| formula | case | functional | remark | ΔH_298K for the reaction [eV] |
|---|---|---|---|---|
| MoCl5 + 5/3 (CH3)3CNH2 → Mo + 5/3 CH3C(CH2)CH3 + 5/6 N2 + 5 HCl (Mo solid, all other species in the gas phase) | - | ωB97M-V with measured sublimation enthalpies | this method missed its lab check | 0.91 |
| reaction Ni(iPr-dad)2(g) + 2 SiH3N(CH3)2(g) → NiSi2(s) + 4 CH3C(CH2)NH2(g) + 2 CH3NCH2(g) + 2 C2H4(g) + 2 H2(g) | iPr-dad: 1,4-diisopropyl-1,4-diazabutadiene | ωB97M-V with measured sublimation enthalpies and rev-vdW-DF2's formation energy of the solid | this method missed its lab check | 2.57 |
| reaction 1/2 [Cu(iPr-amd)]2(g) + 3/2 [AlCl3]2(g) + 11/2 H2(g) → CuAl2(s) + AlH2(iPr-amd)(g) + 9 HCl(g) | iPr-amd: N,N'-diisopropylacetamidinate | ωB97M(2) with measured sublimation enthalpies and rev-vdW-DF2's formation energy of the solid | the same calculation in ωB97M-V missed its lab check | 9.94 |
| reaction Ru(acac)2(CO)2(g) → Ru(s) + 3 C2H2(g) + 6 CO(g) + 4 H2(g) | acac: acetylacetonate | ωB97M(2) with measured sublimation enthalpies | the same calculation in ωB97M-V missed its lab check | 12.22 |
| reaction 1/2 [RhCl3]2(g) + 4 AlI3(g) → RhAl(s) + 3 AlClI2(g) + 3 I2(g) | - | ωB97M(2) with measured sublimation enthalpies and rev-vdW-DF2's formation energy of the solid | the same calculation in ωB97M-V missed its lab check | -1.16 |
| the reaction Ir(acac)(CO)2(g) + N2H4(g) → Ir(s) + 1/2 C2H4(g) + 2 HCN(g) + 4 CO(g) + 7/2 H2(g) | acac: acetylacetonate | ωB97M-V with measured sublimation enthalpies | this method missed its lab check | 4.59 |
| the reaction Rh(hfac)(CO)2(g) + 15/2 H2O2(g) → Rh(s) + 2 CF2O(g) + 5 CO2(g) + 7 H2O(g) + 2 HF(g) | hfac: hexafluoroacetylacetonate | ωB97M-V with measured sublimation enthalpies | this method missed its lab check | -26.12 |
| reaction of gaseous MoF5 with 13/4 SiH3N(CH3)2(g) to give solid MoSi2, 5/4 SiF4(g), 13/4 CH3NCH2(g) and 13/2 H2(g) | - | ωB97M(2) with measured sublimation enthalpies and rev-vdW-DF2's formation energy of the solid | the same calculation in ωB97M-V missed its lab check | -4.29 |
| reaction 3 IrF6(g) + 19 SiH2I2(g) → Ir3Si5(s) + 9/2 SiF4(g) + 19/2 SiI4(g) + 19 H2(g) | - | ωB97M(2) with measured sublimation enthalpies and rev-vdW-DF2's formation energy of the solid | the same calculation in ωB97M-V missed its lab check | -50.72 |
| the reaction PtF6(g) + 5/6 Si3H8(g) → PtSi(s) + 3/2 SiF4(g) + 10/3 H2(g) | - | ωB97M(2) with measured sublimation enthalpies and rev-vdW-DF2's formation energy of the solid | the same calculation in ωB97M-V missed its lab check | -20.55 |
| reaction Co(CO)3(NO)(g) + Al(CH3)3(g) → CoAl(s) + HCN(g) + 4 CO(g) + 5/2 H2(g) + CH3(g) | - | ωB97M(2) with measured sublimation enthalpies and rev-vdW-DF2's formation energy of the solid | the same calculation in ωB97M-V missed its lab check | 4.64 |
| reaction Ru(chd)(CO)3(g) + 6 Al(C2H5)3(g) → RuAl6(s) + C6H6(g) + 9 C2H4(g) + 9 C2H6(g) + 3 CO(g) + H2(g) | chd: 1,3-cyclohexadiene | CCSD(T) with measured sublimation enthalpies and rev-vdW-DF2's formation energy of the solid | - | 0.15 |
| the reaction Ti(N(CH3)2)2Cl2(g) + 11/3 Al(CH3)3(g) + 9/2 H2(g) → Al3Ti(s) + 2/3 AlCl3(g) + 2 CH3NCH2(g) + 11 CH4(g) | - | CCSD(T) with measured sublimation enthalpies and rev-vdW-DF2's formation energy of the solid | - | -4.49 |
| reaction Co(Me-amd)2(g) + 4 SiH3Cl(g) → CoSi2(s) + HMe-amd(g) + CH3NCNCH3(g) + 2 SiCl2(g) + 1/2 C2H4(g) + 6 H2(g) | HMe-amd: N,N'-dimethylacetamidine, Me-amd: N,N'-dimethylacetamidinate | ωB97M(2) with measured sublimation enthalpies and rev-vdW-DF2's formation energy of the solid | the same calculation in ωB97M-V missed its lab check | 1.88 |
| the reaction Ti(N(CH3)2)4(g) + 1/2 [Al(N(CH3)2)3]2(g) + 1/2 H2(g) → TiAl(s) + 4 HN(CH3)2(g) + 3 CH3NCH2(g) | - | ωB97M-V with measured sublimation enthalpies and rev-vdW-DF2's formation energy of the solid | this method missed its lab check | 5.51 |
| reaction Al(CH3CH(CH2)CH3)3(g) + Ni(PF3)4(g) → NiAl(s) + 3 CH3C(CH2)CH3(g) + 4 PF3(g) + 3/2 H2(g) | - | CCSD(T) with measured sublimation enthalpies and rev-vdW-DF2's formation energy of the solid | - | 2.45 |